First-principles data

BaPtO3 (P63mc) was studied in SevenNet-l3i5 (machine-learned potential), where its volume equals 16.4 Å³/atom.

Within PBEsol+DMFT, Fe-site Ru (Ru_Fe) (next to 8 Fe) in trigonal Fe2Si (No. 164) (1 in 24) is found to have a largest lasting moment of a d shell in the paramagnet of 2.340 μB and a largest instantaneous moment of a d shell of 2.603 μB.